Computed values

compound & space group & system & method & volume [Å³ per atom] \\
\hline
BeHgZnS3 & Imm2 & -0.75% biaxial strain in the (100) plane & DFT-r2SCAN & 19 \\
tetragonal Mg2PtCu & #123 & - & DFT-r2SCAN & 15 \\
tetragonal SrZn2As2 & #139 & - & DFT-PBEsol & 21 \\
monoclinic Y4GaSi3 & #8 & - & DFT-HSE06 & 22 \\